crystal & symmetry & case & functional & remark & result \\
\hline
TaSi2 & P6222 & La on Ta's site & r2SCAN & - & Bader charge on La 0.91 e; local magnetic moment on La 0 Bohr magnetons; defect relaxation volume 20.3 Å^3; minimum La-Si distance 2.73 Å; minimum La-Ta distance 3.26 Å \\
hexagonal TaN & P-6m2 & lanthanum diffusing by the vacancy mechanism, on the Ta sublattice, in a pair with one Ta vacancy & r2SCAN & a structure wasn't relaxed in its final electronic state & lanthanum Bader net charge in the minimum-energy state 1.42 e; La magnetic moment in the lowest-energy configuration 0 Bohr magnetons; relaxation volume Ω_rel of the lowest-energy state 6.8 Å^3; nearest lanthanum-nitrogen separation in the lowest-energy state 2.32 Å \\
substitutional La on the Ni site in amorphous Ni50Zr50 & - & avg. over sites & r2SCAN & a learned potential made the glass & Bader charge of La 0.11 e; Bader volume of La 23.7 Å^3; La magnetic moment 0 Bohr magnetons; minimum interatomic distance to La 2.64 Å \\
hexagonal Os & P63/mmc & lanthanum diffusing by the vacancy mechanism, on the Os sublattice, in a pair with one Os vacancy & r2SCAN & - & lanthanum Bader net charge in the minimum-energy state 1.05 e; La magnetic moment in the lowest-energy configuration 0 Bohr magnetons; relaxation volume Ω_rel of the lowest-energy state 6.0 Å^3; nearest lanthanum-osmium separation in the lowest-energy state 2.54 Å \\
Pd2Si & P-62m & La migration by the vacancy mechanism, on Pd's site, paired with a vacancy of Pd & r2SCAN & - & QB(La, TS) from Bader charge analysis 1.54 e; local magnetic moment on La in the transition state 0 Bohr magnetons; defect relaxation volume in the saddle-point configuration 21.4 Å^3; shortest La-Pd interatomic distance at the saddle point 2.81 Å; shortest La-Si interatomic distance at the saddle point 3.12 Å \\